Simulation summary

compound & system & method & remark & e²qQ/h of ²⁷Al [MHz] & Voronoi atomic spin population ρ [electrons] \\
\hline
alpha-Al$_2$O$_3$ & aluminum-site copper (Cu$_{\mathrm{Al}}$), charge -1, spin 1/2, about C1 symmetry, nucleus: Al with 6 O at 1.84 to 2.00 Å, 2.77 Å from the atom with the most spin & PBEsol on HSE06 geometries & - & 1.69 & -0.001 \\
AlN (aluminum nitride) & pair made of interstitial hydrogen and nitrogen-site oxygen (H$_{\mathrm{i}}$–O$_{\mathrm{N}}$), charge +1, spin 1/2, about Cs symmetry, nucleus: Al with 3 N at 1.87 to 1.89 Å, 1 H at 1.96 Å and 1 O at 1.98 Å, 1.96 Å from the atom with the most spin, mean of 2 alike & DD-PBE0 on HSE06 geometries & this charge is never the stable one & 13.7 & 0.005 \\